First-principles data

formula	symmetry	case	theory	remark	result
LaCsSTe	R3m, no. 160	-2.4% (0001) biaxial strain	hybrid DFT (HSE06)	-	strain normal to the (0001) plane 1.639 %
SnGa2ZnN4	Pm, no. 6	-	r2SCAN+rVV10	-	electron effective mass 0.11 electron masses
barium iron tantalate	Fm-3m, no. 225	P4/mmm ordering, 100% unlike pairs	DFT (r2SCAN)	not the ground state	volume 13 Å³ per atom
ZrAs2O6F2	P-3m1, no. 164	-1.2% [0001] uniaxial strain	SevenNet-0+D3(BJ) (machine-learned potential)	-	energy relative to the unstrained cell 0.126 meV/atom; uniaxial stress, positive in tension -0.219 GPa